{"compound": "alpha-O8S2Zr", "system": "free carriers (electrons)", "method": "HSE06+SOC", "peak thermoelectric power factor per relaxation time at 300 K [×10¹⁰ W/(m K² s)]": 15, "peak thermoelectric power factor per relaxation time at 600 K [×10¹⁰ W/(m K² s)]": 24, "peak thermoelectric power factor per relaxation time at 900 K [×10¹⁰ W/(m K² s)]": 28}
{"compound": "argyrodite ClLi6O5P", "system": "free carriers (electrons)", "method": "r2SCAN+SOC", "peak thermoelectric power factor per relaxation time at 300 K [×10¹⁰ W/(m K² s)]": 3.2, "peak thermoelectric power factor per relaxation time at 600 K [×10¹⁰ W/(m K² s)]": 8.7, "peak thermoelectric power factor per relaxation time at 900 K [×10¹⁰ W/(m K² s)]": 16}
{"compound": "chalcopyrite MgN2Si", "system": "free holes", "method": "r2SCAN+SOC", "peak thermoelectric power factor per relaxation time at 300 K [×10¹⁰ W/(m K² s)]": 30, "peak thermoelectric power factor per relaxation time at 600 K [×10¹⁰ W/(m K² s)]": 55, "peak thermoelectric power factor per relaxation time at 900 K [×10¹⁰ W/(m K² s)]": 64}
{"compound": "AsAuO3", "space_group": "C2/m", "system": "free carriers (electrons)", "method": "r2SCAN+SOC", "remark": "The undoped crystal's own electrons and holes change the coefficient by 10 μV/K or more up to 10²⁰ per cm³ at 300 K, up to 10²⁰ at 600 K and up to 10²⁰ at 900 K, and the second set's often at heavier doping and lower temperature too. Those values hang on the overlap, and on giving electrons and holes the same relaxation time. r2SCAN can close a real gap. HSE06 gives these bands a gap of 0.30 eV", "peak thermoelectric power factor per relaxation time at 300 K [×10¹⁰ W/(m K² s)]": 5.8, "peak thermoelectric power factor per relaxation time at 600 K [×10¹⁰ W/(m K² s)]": 11, "peak thermoelectric power factor per relaxation time at 900 K [×10¹⁰ W/(m K² s)]": 16}
{"compound": "Ag2Ga2TeS3", "space_group": "C2", "system": "holes", "method": "HSE06+SOC", "peak thermoelectric power factor per relaxation time at 300 K [×10¹⁰ W/(m K² s)]": 17, "peak thermoelectric power factor per relaxation time at 600 K [×10¹⁰ W/(m K² s)]": 28, "peak thermoelectric power factor per relaxation time at 900 K [×10¹⁰ W/(m K² s)]": 32}
{"compound": "Ba2CaSnS4", "space_group": "P2/m", "system": "holes", "method": "r2SCAN+SOC", "peak thermoelectric power factor per relaxation time at 300 K [×10¹⁰ W/(m K² s)]": 21, "peak thermoelectric power factor per relaxation time at 600 K [×10¹⁰ W/(m K² s)]": 40, "peak thermoelectric power factor per relaxation time at 900 K [×10¹⁰ W/(m K² s)]": 46}
{"compound": "GeInSe3", "space_group": "P-31m", "system": "free carriers (electrons)", "method": "r2SCAN+SOC", "peak thermoelectric power factor per relaxation time at 300 K [×10¹⁰ W/(m K² s)]": 1.5, "peak thermoelectric power factor per relaxation time at 600 K [×10¹⁰ W/(m K² s)]": 4.6, "peak thermoelectric power factor per relaxation time at 900 K [×10¹⁰ W/(m K² s)]": 14}
{"compound": "AgAlP2Se6", "space_group": "C2", "system": "free carriers (electrons)", "method": "HSE06+SOC", "highest power factor normalised by the relaxation time at 300 K with a Seebeck coefficient of magnitude no less than 100 microvolts per K [×10¹⁰ W/(m K² s)]": 2.3, "highest power factor normalised by the relaxation time at 600 K with a Seebeck coefficient of magnitude no less than 100 microvolts per K [×10¹⁰ W/(m K² s)]": 25}
{"compound": "In2TeS2", "space_group": "I41md", "system": "electrons", "method": "HSE06+SOC", "peak thermoelectric power factor per relaxation time at 300 K [×10¹⁰ W/(m K² s)]": 2.0, "peak thermoelectric power factor per relaxation time at 600 K [×10¹⁰ W/(m K² s)]": 5.3, "peak thermoelectric power factor per relaxation time at 900 K [×10¹⁰ W/(m K² s)]": 12}
{"compound": "LaP3Si", "space_group": "P21/c", "system": "free holes", "method": "r2SCAN+SOC", "remark": "The undoped crystal's own electrons and holes change the coefficient by 10 μV/K or more up to 10¹⁸ per cm³ at 900 K, and the second set's often at heavier doping and lower temperature too. Those values hang on the gap, and on giving electrons and holes the same relaxation time. r2SCAN usually makes a gap too narrow. HSE06 gives these bands a gap of 1.27 eV", "peak thermoelectric power factor per relaxation time at 300 K [×10¹⁰ W/(m K² s)]": 22, "peak thermoelectric power factor per relaxation time at 600 K [×10¹⁰ W/(m K² s)]": 37, "peak thermoelectric power factor per relaxation time at 900 K [×10¹⁰ W/(m K² s)]": 46}
{"compound": "Ba4O3", "space_group": "P-43m", "system": "free carriers (electrons)", "method": "HSE06+SOC", "peak thermoelectric power factor per relaxation time at 300 K [×10¹⁰ W/(m K² s)]": 22, "peak thermoelectric power factor per relaxation time at 600 K [×10¹⁰ W/(m K² s)]": 45, "peak thermoelectric power factor per relaxation time at 900 K [×10¹⁰ W/(m K² s)]": 58}
{"compound": "ordered MgTe0.2Se0.8", "space_group": "I-4m2", "system": "free holes", "method": "r2SCAN+SOC", "peak thermoelectric power factor per relaxation time at 300 K [×10¹⁰ W/(m K² s)]": 23, "peak thermoelectric power factor per relaxation time at 600 K [×10¹⁰ W/(m K² s)]": 38, "peak thermoelectric power factor per relaxation time at 900 K [×10¹⁰ W/(m K² s)]": 45}
{"compound": "α-O7Si2Y2", "space_group": "P-1", "system": "free carriers (electrons)", "method": "r2SCAN+SOC", "peak thermoelectric power factor per relaxation time at 300 K [×10¹⁰ W/(m K² s)]": 2.8, "peak thermoelectric power factor per relaxation time at 600 K [×10¹⁰ W/(m K² s)]": 5.1, "peak thermoelectric power factor per relaxation time at 900 K [×10¹⁰ W/(m K² s)]": 6.4}
{"compound": "K2SrCdSb2", "space_group": "Pmc21", "system": "holes", "method": "r2SCAN+SOC", "remark": "The undoped crystal's own electrons and holes change the coefficient by 10 μV/K or more up to 10¹⁸ per cm³ at 600 K and up to 10¹⁹ at 900 K, and the second set's often at heavier doping and lower temperature too. Those values hang on the gap, and on giving electrons and holes the same relaxation time. r2SCAN usually makes a gap too narrow. HSE06 gives these bands a gap of 0.73 eV", "peak thermoelectric power factor per relaxation time at 300 K [×10¹⁰ W/(m K² s)]": 4.1, "peak thermoelectric power factor per relaxation time at 600 K [×10¹⁰ W/(m K² s)]": 10, "peak thermoelectric power factor per relaxation time at 900 K [×10¹⁰ W/(m K² s)]": 16}
{"compound": "Cs2F6Ge", "space_group": "Fm-3m", "system": "free carriers (electrons)", "method": "r2SCAN+SOC", "peak thermoelectric power factor per relaxation time at 300 K [×10¹⁰ W/(m K² s)]": 3.2, "peak thermoelectric power factor per relaxation time at 600 K [×10¹⁰ W/(m K² s)]": 8.8, "peak thermoelectric power factor per relaxation time at 900 K [×10¹⁰ W/(m K² s)]": 16}
{"compound": "P3SbSn2Zn2", "space_group": "C2", "system": "free holes", "method": "HSE06+SOC", "highest power factor normalised by the relaxation time at 300 K with a Seebeck coefficient of magnitude no less than 100 microvolts per K [×10¹⁰ W/(m K² s)]": 5.2, "highest power factor normalised by the relaxation time at 600 K with a Seebeck coefficient of magnitude no less than 100 microvolts per K [×10¹⁰ W/(m K² s)]": 25}
{"compound": "CoPZr", "space_group": "Pnma", "system": "free holes", "method": "HSE06+SOC", "peak thermoelectric power factor per relaxation time at 300 K [×10¹⁰ W/(m K² s)]": 7.6, "peak thermoelectric power factor per relaxation time at 600 K [×10¹⁰ W/(m K² s)]": 7.9, "peak thermoelectric power factor per relaxation time at 900 K [×10¹⁰ W/(m K² s)]": 4.4}
{"compound": "S2Zr", "space_group": "R-3m", "system": "free carriers (electrons)", "method": "r2SCAN+SOC", "remark": "The undoped crystal's own electrons and holes change the coefficient by 10 μV/K or more up to 10¹⁸ per cm³ at 900 K, and the second set's often at heavier doping and lower temperature too. Those values hang on the gap, and on giving electrons and holes the same relaxation time. r2SCAN usually makes a gap too narrow. HSE06 gives these bands a gap of 1.62 eV", "peak thermoelectric power factor per relaxation time at 300 K [×10¹⁰ W/(m K² s)]": 15, "peak thermoelectric power factor per relaxation time at 600 K [×10¹⁰ W/(m K² s)]": 40, "peak thermoelectric power factor per relaxation time at 900 K [×10¹⁰ W/(m K² s)]": 75}
{"compound": "Ag3PS4", "space_group": "P-43n", "system": "electrons", "method": "HSE06+SOC", "highest power factor normalised by the relaxation time at 900 K with a Seebeck coefficient of magnitude no less than 100 microvolts per K [×10¹⁰ W/(m K² s)]": 10}
{"compound": "ordered Ga0.5Al0.5Sb", "space_group": "R3m", "system": "free carriers (electrons)", "method": "HSE06+SOC", "peak thermoelectric power factor per relaxation time at 300 K [×10¹⁰ W/(m K² s)]": 8.1, "peak thermoelectric power factor per relaxation time at 600 K [×10¹⁰ W/(m K² s)]": 31, "peak thermoelectric power factor per relaxation time at 900 K [×10¹⁰ W/(m K² s)]": 65}
{"compound": "ordered PtSe0.5S1.5", "space_group": "C2/m", "system": "free carriers (electrons)", "method": "HSE06+SOC", "highest power factor normalised by the relaxation time at 300 K with a Seebeck coefficient of magnitude no less than 100 microvolts per K [×10¹⁰ W/(m K² s)]": 20}
{"compound": "SiC", "space_group": "P3m1", "system": "holes", "method": "HSE06+SOC", "peak thermoelectric power factor per relaxation time at 300 K [×10¹⁰ W/(m K² s)]": 14, "peak thermoelectric power factor per relaxation time at 600 K [×10¹⁰ W/(m K² s)]": 36, "peak thermoelectric power factor per relaxation time at 900 K [×10¹⁰ W/(m K² s)]": 66}
{"compound": "ordered Ba0.5Sr0.5O", "space_group": "P4/mmm", "system": "free holes", "method": "HSE06+SOC", "peak thermoelectric power factor per relaxation time at 300 K [×10¹⁰ W/(m K² s)]": 12, "peak thermoelectric power factor per relaxation time at 600 K [×10¹⁰ W/(m K² s)]": 43, "peak thermoelectric power factor per relaxation time at 900 K [×10¹⁰ W/(m K² s)]": 84}
{"compound": "GeOSe", "space_group": "P21/c", "system": "free holes", "method": "r2SCAN+SOC", "peak thermoelectric power factor per relaxation time at 300 K [×10¹⁰ W/(m K² s)]": 6.4, "peak thermoelectric power factor per relaxation time at 600 K [×10¹⁰ W/(m K² s)]": 11, "peak thermoelectric power factor per relaxation time at 900 K [×10¹⁰ W/(m K² s)]": 14}
{"compound": "monoclinic GaTe", "space_group": "C2/m", "system": "free carriers (electrons)", "method": "r2SCAN+SOC", "peak thermoelectric power factor per relaxation time at 300 K [×10¹⁰ W/(m K² s)]": 12, "peak thermoelectric power factor per relaxation time at 600 K [×10¹⁰ W/(m K² s)]": 34, "peak thermoelectric power factor per relaxation time at 900 K [×10¹⁰ W/(m K² s)]": 66}
{"compound": "AgSnY", "space_group": "P63mc", "system": "free holes", "method": "HSE06+SOC", "peak thermoelectric power factor per relaxation time at 300 K [×10¹⁰ W/(m K² s)]": 0.81, "peak thermoelectric power factor per relaxation time at 600 K [×10¹⁰ W/(m K² s)]": 3.0, "peak thermoelectric power factor per relaxation time at 900 K [×10¹⁰ W/(m K² s)]": 5.1}
{"compound": "Ba3O6PtZn", "space_group": "R-3c", "system": "free holes", "method": "HSE06+SOC", "peak thermoelectric power factor per relaxation time at 300 K [×10¹⁰ W/(m K² s)]": 13, "peak thermoelectric power factor per relaxation time at 600 K [×10¹⁰ W/(m K² s)]": 12, "peak thermoelectric power factor per relaxation time at 900 K [×10¹⁰ W/(m K² s)]": 11}
{"compound": "KNa3O5W", "space_group": "C2/m", "system": "free holes", "method": "r2SCAN+SOC", "remark": "The holes are so heavy that they may hop rather than move in bands, which the calculation assumes", "peak thermoelectric power factor per relaxation time at 300 K [×10¹⁰ W/(m K² s)]": 9.1, "peak thermoelectric power factor per relaxation time at 600 K [×10¹⁰ W/(m K² s)]": 9.4, "peak thermoelectric power factor per relaxation time at 900 K [×10¹⁰ W/(m K² s)]": 9.4}
{"compound": "Ba2O7V2", "space_group": "P-1", "system": "free holes", "method": "r2SCAN+SOC", "remark": "The holes are so heavy that they may hop rather than move in bands, which the calculation assumes", "peak thermoelectric power factor per relaxation time at 300 K [×10¹⁰ W/(m K² s)]": 9.0, "peak thermoelectric power factor per relaxation time at 600 K [×10¹⁰ W/(m K² s)]": 8.4, "peak thermoelectric power factor per relaxation time at 900 K [×10¹⁰ W/(m K² s)]": 8.1}
{"compound": "AgCu2S4Sb", "space_group": "I-42m", "system": "free carriers (electrons)", "method": "r2SCAN+SOC", "remark": "The undoped crystal's own electrons and holes change the coefficient by 10 μV/K or more up to 10¹⁸ per cm³ at 300 K, up to 10¹⁹ at 600 K and up to 10²⁰ at 900 K, and the second set's often at heavier doping and lower temperature too. Those values hang on the gap, and on giving electrons and holes the same relaxation time. r2SCAN usually makes a gap too narrow. HSE06 gives these bands a gap of 0.72 eV", "highest power factor normalised by the relaxation time at 600 K with a Seebeck coefficient of magnitude no less than 100 microvolts per K [×10¹⁰ W/(m K² s)]": 14}
{"compound": "beta-O7P2Zn2", "system": "free carriers (electrons)", "method": "HSE06+SOC", "peak thermoelectric power factor per relaxation time at 300 K [×10¹⁰ W/(m K² s)]": 2.7, "peak thermoelectric power factor per relaxation time at 600 K [×10¹⁰ W/(m K² s)]": 7.6, "peak thermoelectric power factor per relaxation time at 900 K [×10¹⁰ W/(m K² s)]": 14}
{"compound": "AgO8W2Y", "space_group": "C2/m", "system": "free carriers (electrons)", "method": "HSE06+SOC", "peak thermoelectric power factor per relaxation time at 300 K [×10¹⁰ W/(m K² s)]": 12, "peak thermoelectric power factor per relaxation time at 600 K [×10¹⁰ W/(m K² s)]": 12, "peak thermoelectric power factor per relaxation time at 900 K [×10¹⁰ W/(m K² s)]": 12}